Relaxed structures from a DFT study of HI adsorbed on Si-terminated tetragonal MoSi2(112) precovered with 6.5 I per nm²

They can include metastable forms and reference structures, such as a clean host or a free molecule. Learned potentials proposed many of the starting structures, and made any amorphous part.

A slab (HI9Mo24Si60), relaxed in rev-vdW-DF2 with the first 48 atoms held:
94
Lattice="12.8556 0 0 -3.222 9.6417 0 0 0 27.5" pbc="T T F"
Si 3.178 3.18 6
Si 9.606 3.18 6
Si -0.039 6.394 6
Si 6.389 6.394 6
Si 3.172 9.608 6
Si 9.6 9.608 6
Si 5.609 2.397 6.673
Si 12.036 2.397 6.673
Si 2.392 5.611 6.673
Si 8.82 5.611 6.673
Si -0.825 8.825 6.673
Si 5.603 8.825 6.673
Mo 1.581 1.583 7.321
Mo 8.009 1.583 7.321
Mo 4.793 4.797 7.321
Mo 11.22 4.797 7.321
Mo 1.576 8.011 7.321
Mo 8.004 8.011 7.321
Si 3.982 0.769 7.968
Si 10.41 0.769 7.968
Si 0.765 3.983 7.968
Si 7.193 3.983 7.968
Si 3.977 7.197 7.968
Si 10.404 7.197 7.968
Si 3.196 3.199 8.641
Si 9.624 3.199 8.641
Si -0.02 6.413 8.641
Si 6.407 6.413 8.641
Si 3.191 9.627 8.641
Si 9.619 9.627 8.641
Mo 5.597 2.385 9.289
Mo 12.024 2.385 9.289
Mo 2.38 5.599 9.289
Mo 8.808 5.599 9.289
Mo -0.836 8.813 9.289
Mo 5.591 8.813 9.289
Si 1.57 1.571 9.937
Si 7.997 1.571 9.937
Si 4.781 4.785 9.937
Si 11.209 4.785 9.937
Si 1.564 7.999 9.937
Si 7.992 7.999 9.937
Si 4 0.787 10.609
Si 10.428 0.787 10.609
Si 0.784 4.001 10.609
Si 7.212 4.001 10.609
Si 3.995 7.215 10.609
Si 10.423 7.215 10.609
Mo 3.201 9.625 11.244
Mo 9.603 9.629 11.246
Mo 3.177 3.191 11.257
Mo 9.628 3.179 11.281
Mo -0.024 6.389 11.254
Mo 6.419 6.418 11.258
Si 5.628 2.392 11.856
Si 11.971 2.441 11.874
Si 2.383 5.607 11.866
Si 8.838 5.622 11.88
Si -0.853 8.824 11.894
Si 5.604 8.828 11.873
Si 1.733 1.526 12.591
Si 8.04 8.05 12.608
Si 8.011 1.563 12.723
Si 4.798 4.783 12.733
Si 1.594 7.996 12.729
Si -1.605 4.81 12.762
Mo 4.062 0.784 13.128
Mo 7.196 4.01 13.099
Mo 4.009 7.207 13.101
Mo 0.844 4.044 13.235
Mo 10.438 7.227 13.176
Mo 10.43 0.716 13.277
Si 3.267 3.109 13.843
Si 9.497 3.423 13.826
Si 0.012 6.357 13.819
Si 6.415 6.353 13.827
Si 3.213 9.558 13.835
Si -0.127 1.685 14.001
Si 5.816 2.317 14.467
Si 2.779 5.488 14.455
Si 8.767 5.734 14.528
Si -0.414 8.637 14.482
Si 5.663 8.636 14.491
Si 9.338 9.055 14.537
I 9.831 1.931 15.819
I 0.37 3.283 15.975
I 3.017 5.404 16.95
I 0.128 8.37 16.936
I 5.766 2.27 16.963
I 8.746 5.351 17.01
I 5.33 8.464 16.983
I 9.173 9.143 17.043
H 2.562 0.91 18.391
I 2.058 1.959 19.554

A slab (HI9Mo24Si60), relaxed in rev-vdW-DF2 with the first 48 atoms held:
94
Lattice="12.8556 0 0 -3.222 9.6417 0 0 0 27.5" pbc="T T F"
Si 3.178 3.18 6
Si 9.606 3.18 6
Si -0.039 6.394 6
Si 6.389 6.394 6
Si 3.172 9.608 6
Si 9.6 9.608 6
Si 5.609 2.397 6.673
Si 12.036 2.397 6.673
Si 2.392 5.611 6.673
Si 8.82 5.611 6.673
Si -0.825 8.825 6.673
Si 5.603 8.825 6.673
Mo 1.581 1.583 7.321
Mo 8.009 1.583 7.321
Mo 4.793 4.797 7.321
Mo 11.22 4.797 7.321
Mo 1.576 8.011 7.321
Mo 8.004 8.011 7.321
Si 3.982 0.769 7.968
Si 10.41 0.769 7.968
Si 0.765 3.983 7.968
Si 7.193 3.983 7.968
Si 3.977 7.197 7.968
Si 10.404 7.197 7.968
Si 3.196 3.199 8.641
Si 9.624 3.199 8.641
Si -0.02 6.413 8.641
Si 6.407 6.413 8.641
Si 3.191 9.627 8.641
Si 9.619 9.627 8.641
Mo 5.597 2.385 9.289
Mo 12.024 2.385 9.289
Mo 2.38 5.599 9.289
Mo 8.808 5.599 9.289
Mo -0.836 8.813 9.289
Mo 5.591 8.813 9.289
Si 1.57 1.571 9.937
Si 7.997 1.571 9.937
Si 4.781 4.785 9.937
Si 11.209 4.785 9.937
Si 1.564 7.999 9.937
Si 7.992 7.999 9.937
Si 4 0.787 10.609
Si 10.428 0.787 10.609
Si 0.784 4.001 10.609
Si 7.212 4.001 10.609
Si 3.995 7.215 10.609
Si 10.423 7.215 10.609
Mo 3.175 9.627 11.244
Mo 3.198 3.169 11.266
Mo 9.619 3.172 11.279
Mo -0.013 6.415 11.251
Mo 6.404 6.403 11.269
Mo 9.606 9.632 11.273
Si 5.559 8.842 11.844
Si 5.545 2.441 11.865
Si 12.047 2.399 11.86
Si 2.412 5.607 11.861
Si 8.817 5.611 11.872
Si -0.819 8.823 11.874
Si 8.17 1.532 12.617
Si 1.603 8.034 12.602
Si 1.61 1.564 12.689
Si 11.251 4.793 12.727
Si 8.037 8 12.727
Si 4.803 4.786 12.784
Mo 0.801 4.011 13.088
Mo 10.443 7.208 13.105
Mo 7.268 4.036 13.215
Mo 3.987 7.223 13.153
Mo 4.004 0.711 13.29
Mo 10.491 0.805 13.268
Si 3.11 3.353 13.841
Si 0.014 6.319 13.827
Si 6.461 6.296 13.836
Si 9.702 3.177 13.852
Si -3.153 9.549 13.867
Si 6.286 1.683 13.998
Si 5.847 8.507 14.249
Si -0.416 2.276 14.439
Si 9.183 5.516 14.464
Si 2.44 5.655 14.503
Si -0.666 8.552 14.497
Si 2.901 9.052 14.526
I 3.337 1.84 15.861
I 6.749 3.274 15.965
I 9.945 0.162 16.177
I -0.535 2.708 16.948
I 2.555 5.364 16.996
I 8.987 5.82 16.956
I -0.907 8.268 16.992
I 2.929 9.137 17.058
H 12.34 0.525 18.67
I 8.701 9.1 19.847

A slab (HI9Mo24Si60), relaxed in rev-vdW-DF2 with the first 48 atoms held:
94
Lattice="12.8556 0 0 -3.222 9.6417 0 0 0 27.5" pbc="T T F"
Si 3.178 3.18 6
Si 9.606 3.18 6
Si -0.039 6.394 6
Si 6.389 6.394 6
Si 3.172 9.608 6
Si 9.6 9.608 6
Si 5.609 2.397 6.673
Si 12.036 2.397 6.673
Si 2.392 5.611 6.673
Si 8.82 5.611 6.673
Si -0.825 8.825 6.673
Si 5.603 8.825 6.673
Mo 1.581 1.583 7.321
Mo 8.009 1.583 7.321
Mo 4.793 4.797 7.321
Mo 11.22 4.797 7.321
Mo 1.576 8.011 7.321
Mo 8.004 8.011 7.321
Si 3.982 0.769 7.968
Si 10.41 0.769 7.968
Si 0.765 3.983 7.968
Si 7.193 3.983 7.968
Si 3.977 7.197 7.968
Si 10.404 7.197 7.968
Si 3.196 3.199 8.641
Si 9.624 3.199 8.641
Si -0.02 6.413 8.641
Si 6.407 6.413 8.641
Si 3.191 9.627 8.641
Si 9.619 9.627 8.641
Mo 5.597 2.385 9.289
Mo 12.024 2.385 9.289
Mo 2.38 5.599 9.289
Mo 8.808 5.599 9.289
Mo -0.836 8.813 9.289
Mo 5.591 8.813 9.289
Si 1.57 1.571 9.937
Si 7.997 1.571 9.937
Si 4.781 4.785 9.937
Si 11.209 4.785 9.937
Si 1.564 7.999 9.937
Si 7.992 7.999 9.937
Si 4 0.787 10.609
Si 10.428 0.787 10.609
Si 0.784 4.001 10.609
Si 7.212 4.001 10.609
Si 3.995 7.215 10.609
Si 10.423 7.215 10.609
Mo 3.201 9.625 11.245
Mo 9.603 9.629 11.246
Mo 3.177 3.191 11.257
Mo 9.628 3.179 11.281
Mo -0.024 6.389 11.254
Mo 6.419 6.418 11.257
Si 5.628 2.392 11.856
Si 11.971 2.441 11.874
Si 2.383 5.607 11.867
Si 8.838 5.621 11.88
Si -0.853 8.824 11.894
Si 5.604 8.828 11.874
Si 1.733 1.526 12.591
Si 8.04 8.049 12.607
Si 8.011 1.562 12.723
Si 4.798 4.783 12.733
Si 1.594 7.996 12.73
Si -1.606 4.81 12.763
Mo 4.061 0.785 13.129
Mo 7.197 4.01 13.099
Mo 4.009 7.206 13.101
Mo 0.843 4.044 13.235
Mo 10.439 7.228 13.176
Mo 10.43 0.716 13.277
Si 3.267 3.109 13.842
Si 9.498 3.42 13.826
Si 0.012 6.357 13.819
Si 6.415 6.352 13.827
Si 3.213 9.557 13.835
Si -0.126 1.684 14.001
Si 5.818 2.315 14.466
Si 2.78 5.487 14.455
Si 8.771 5.731 14.528
Si -0.416 8.638 14.482
Si 5.667 8.632 14.491
Si 9.338 9.054 14.538
I 9.829 1.928 15.82
I 0.368 3.283 15.974
I 0.125 8.372 16.937
I 5.767 2.273 16.963
I 3.013 5.405 16.951
I 8.749 5.351 17.01
I 5.329 8.461 16.983
I 9.173 9.143 17.043
H 2.561 0.908 18.393
I 2.064 1.967 19.552

A slab (HI9Mo24Si60), relaxed in rev-vdW-DF2 with the first 48 atoms held:
94
Lattice="12.8556 0 0 -3.222 9.6417 0 0 0 27.5" pbc="T T F"
Si 3.178 3.18 6
Si 9.606 3.18 6
Si -0.039 6.394 6
Si 6.389 6.394 6
Si 3.172 9.608 6
Si 9.6 9.608 6
Si 5.609 2.397 6.673
Si 12.036 2.397 6.673
Si 2.392 5.611 6.673
Si 8.82 5.611 6.673
Si -0.825 8.825 6.673
Si 5.603 8.825 6.673
Mo 1.581 1.583 7.321
Mo 8.009 1.583 7.321
Mo 4.793 4.797 7.321
Mo 11.22 4.797 7.321
Mo 1.576 8.011 7.321
Mo 8.004 8.011 7.321
Si 3.982 0.769 7.968
Si 10.41 0.769 7.968
Si 0.765 3.983 7.968
Si 7.193 3.983 7.968
Si 3.977 7.197 7.968
Si 10.404 7.197 7.968
Si 3.196 3.199 8.641
Si 9.624 3.199 8.641
Si -0.02 6.413 8.641
Si 6.407 6.413 8.641
Si 3.191 9.627 8.641
Si 9.619 9.627 8.641
Mo 5.597 2.385 9.289
Mo 12.024 2.385 9.289
Mo 2.38 5.599 9.289
Mo 8.808 5.599 9.289
Mo -0.836 8.813 9.289
Mo 5.591 8.813 9.289
Si 1.57 1.571 9.937
Si 7.997 1.571 9.937
Si 4.781 4.785 9.937
Si 11.209 4.785 9.937
Si 1.564 7.999 9.937
Si 7.992 7.999 9.937
Si 4 0.787 10.609
Si 10.428 0.787 10.609
Si 0.784 4.001 10.609
Si 7.212 4.001 10.609
Si 3.995 7.215 10.609
Si 10.423 7.215 10.609
Mo 3.201 9.624 11.245
Mo 9.603 9.629 11.247
Mo 3.177 3.191 11.258
Mo 9.627 3.179 11.28
Mo -0.024 6.39 11.252
Mo 6.419 6.418 11.257
Si 5.629 2.392 11.855
Si 11.971 2.441 11.874
Si 2.382 5.607 11.866
Si 8.839 5.622 11.878
Si -0.852 8.825 11.896
Si 5.604 8.826 11.874
Si 1.734 1.526 12.594
Si 8.041 8.049 12.61
Si 8.011 1.561 12.72
Si 4.798 4.784 12.732
Si 1.594 7.997 12.731
Si -1.608 4.81 12.764
Mo 4.063 0.785 13.128
Mo 7.198 4.011 13.101
Mo 4.009 7.205 13.102
Mo 0.841 4.045 13.233
Mo -2.417 7.229 13.175
Mo 10.429 0.715 13.278
Si 3.265 3.11 13.844
Si 9.5 3.413 13.827
Si 0.011 6.358 13.816
Si 6.417 6.35 13.826
Si 3.215 9.557 13.837
Si -0.129 1.684 13.999
Si 5.812 2.321 14.459
Si 2.771 5.488 14.455
Si 8.781 5.726 14.523
Si -0.409 8.636 14.489
Si 5.672 8.626 14.493
Si 9.34 9.056 14.543
I 9.808 1.915 15.822
I 0.332 3.299 15.97
I 0.113 8.412 16.928
I 5.767 2.244 16.974
I 2.991 5.424 16.953
I 8.776 5.358 17.006
I 5.362 8.423 16.982
I 9.18 9.152 17.051
H 5.904 4.507 18.7
I 5.78 5.355 20.097

A slab (HI9Mo24Si60), relaxed in rev-vdW-DF2 with the first 48 atoms held:
94
Lattice="12.8556 0 0 -3.222 9.6417 0 0 0 27.5" pbc="T T F"
Si 3.178 3.18 6
Si 9.606 3.18 6
Si -0.039 6.394 6
Si 6.389 6.394 6
Si 3.172 9.608 6
Si 9.6 9.608 6
Si 5.609 2.397 6.673
Si 12.036 2.397 6.673
Si 2.392 5.611 6.673
Si 8.82 5.611 6.673
Si -0.825 8.825 6.673
Si 5.603 8.825 6.673
Mo 1.581 1.583 7.321
Mo 8.009 1.583 7.321
Mo 4.793 4.797 7.321
Mo 11.22 4.797 7.321
Mo 1.576 8.011 7.321
Mo 8.004 8.011 7.321
Si 3.982 0.769 7.968
Si 10.41 0.769 7.968
Si 0.765 3.983 7.968
Si 7.193 3.983 7.968
Si 3.977 7.197 7.968
Si 10.404 7.197 7.968
Si 3.196 3.199 8.641
Si 9.624 3.199 8.641
Si -0.02 6.413 8.641
Si 6.407 6.413 8.641
Si 3.191 9.627 8.641
Si 9.619 9.627 8.641
Mo 5.597 2.385 9.289
Mo 12.024 2.385 9.289
Mo 2.38 5.599 9.289
Mo 8.808 5.599 9.289
Mo -0.836 8.813 9.289
Mo 5.591 8.813 9.289
Si 1.57 1.571 9.937
Si 7.997 1.571 9.937
Si 4.781 4.785 9.937
Si 11.209 4.785 9.937
Si 1.564 7.999 9.937
Si 7.992 7.999 9.937
Si 4 0.787 10.609
Si 10.428 0.787 10.609
Si 0.784 4.001 10.609
Si 7.212 4.001 10.609
Si 3.995 7.215 10.609
Si 10.423 7.215 10.609
Mo 3.202 9.624 11.245
Mo 9.602 9.629 11.247
Mo 3.177 3.191 11.258
Mo 9.627 3.179 11.279
Mo -0.024 6.39 11.252
Mo 6.419 6.418 11.256
Si 5.629 2.393 11.855
Si 11.971 2.442 11.873
Si 2.383 5.607 11.867
Si 8.839 5.622 11.879
Si -0.853 8.825 11.895
Si 5.603 8.827 11.872
Si 1.734 1.526 12.594
Si 8.041 8.049 12.609
Si 8.011 1.562 12.72
Si 4.798 4.782 12.733
Si 1.593 7.997 12.733
Si -1.608 4.81 12.764
Mo 4.062 0.785 13.125
Mo 7.198 4.01 13.099
Mo 4.009 7.204 13.103
Mo 0.842 4.045 13.234
Mo 10.438 7.229 13.175
Mo 10.43 0.715 13.279
Si 3.265 3.109 13.846
Si 9.5 3.414 13.829
Si 6.418 6.348 13.825
Si 0.01 6.358 13.817
Si 3.214 9.559 13.837
Si -0.129 1.686 14
Si 5.812 2.32 14.464
Si 2.775 5.487 14.459
Si 8.78 5.727 14.526
Si -0.417 8.638 14.485
Si 5.673 8.624 14.481
Si 9.342 9.058 14.542
I 9.805 1.915 15.824
I 0.33 3.3 15.969
I 0.119 8.457 16.918
I 5.776 2.289 16.964
I 2.974 5.442 16.96
I 8.769 5.357 17.009
I 5.396 8.412 16.991
I 9.192 9.159 17.052
H 3.218 8.944 18.694
I 2.546 8.76 20.177

A slab (HI9Mo24Si60), relaxed in rev-vdW-DF2 with the first 48 atoms held:
94
Lattice="12.8556 0 0 -3.222 9.6417 0 0 0 27.5" pbc="T T F"
Si 3.178 3.18 6
Si 9.606 3.18 6
Si -0.039 6.394 6
Si 6.389 6.394 6
Si 3.172 9.608 6
Si 9.6 9.608 6
Si 5.609 2.397 6.673
Si 12.036 2.397 6.673
Si 2.392 5.611 6.673
Si 8.82 5.611 6.673
Si -0.825 8.825 6.673
Si 5.603 8.825 6.673
Mo 1.581 1.583 7.321
Mo 8.009 1.583 7.321
Mo 4.793 4.797 7.321
Mo 11.22 4.797 7.321
Mo 1.576 8.011 7.321
Mo 8.004 8.011 7.321
Si 3.982 0.769 7.968
Si 10.41 0.769 7.968
Si 0.765 3.983 7.968
Si 7.193 3.983 7.968
Si 3.977 7.197 7.968
Si 10.404 7.197 7.968
Si 3.196 3.199 8.641
Si 9.624 3.199 8.641
Si -0.02 6.413 8.641
Si 6.407 6.413 8.641
Si 3.191 9.627 8.641
Si 9.619 9.627 8.641
Mo 5.597 2.385 9.289
Mo 12.024 2.385 9.289
Mo 2.38 5.599 9.289
Mo 8.808 5.599 9.289
Mo -0.836 8.813 9.289
Mo 5.591 8.813 9.289
Si 1.57 1.571 9.937
Si 7.997 1.571 9.937
Si 4.781 4.785 9.937
Si 11.209 4.785 9.937
Si 1.564 7.999 9.937
Si 7.992 7.999 9.937
Si 4 0.787 10.609
Si 10.428 0.787 10.609
Si 0.784 4.001 10.609
Si 7.212 4.001 10.609
Si 3.995 7.215 10.609
Si 10.423 7.215 10.609
Mo 6.396 6.407 11.248
Mo 3.202 3.193 11.298
Mo 9.62 3.199 11.261
Mo -0.011 6.402 11.282
Mo 3.189 9.626 11.267
Mo 9.622 9.628 11.253
Si 12.046 2.404 11.863
Si 8.815 5.614 11.852
Si -0.816 8.836 11.863
Si 5.615 8.838 11.854
Si 5.589 2.37 11.988
Si 2.384 5.619 12.003
Si 8.066 1.562 12.598
Si 4.876 4.796 12.583
Si 1.568 1.586 12.716
Si 1.626 8.025 12.698
Si 7.979 7.998 12.721
Si 11.177 4.788 12.757
Mo 10.448 0.796 13.115
Mo 7.26 4.01 13.15
Mo 10.38 7.222 13.098
Mo 3.983 0.704 13.184
Mo 0.728 3.962 13.173
Mo 4.085 7.281 13.153
Si 3.051 3.439 13.843
Si 6.447 6.329 13.848
Si -0.19 6.602 13.769
Si 9.558 9.57 13.828
Si 9.618 3.126 13.857
Si 3.198 9.579 13.869
Si 5.962 8.683 14.449
Si -0.745 2.31 14.479
Si 9.017 5.552 14.467
Si -1.012 8.929 14.48
Si 6.734 2.177 14.74
Si 3.696 5.577 14.814
I 3.922 1.912 15.776
I 0.783 5.362 15.755
I 9.232 5.448 16.948
I 6.597 8.481 16.861
I 12.123 2.188 16.994
I -1.205 8.67 16.981
I 7.552 1.927 17.085
I 4.62 5.192 17.128
I 2.605 7.967 18.561
H 1.573 9.123 19.086
